Calculated properties

We ran DFT-LDA on an ultrathin sheet of Bi2Sb4SeTe8 (remark: doubtful) and found that its E_vac − E_VBM is 5.31 eV.